Calculated properties

| Crystal | Space group | Case | Method | Calculated band gap [eV] |
|---|---|---|---|---|
| SiSeS | Pbcm | Pbcm order with 33% unlike pairs | HSE06+D3 | 3.50 |